First-principles data

Q: What does DFT-r2SCAN give for Mn substituting for Co in CoB in Pnma (1 in 16)?
A: The density of states within about 0.4 eV of the Fermi level is 0.357 states/eV per atom, the spin polarisation near the Fermi level is -23.05 %, the net spin moment of the cell is 2.075 μB and the largest spin moment on one atom is 1.734 μB.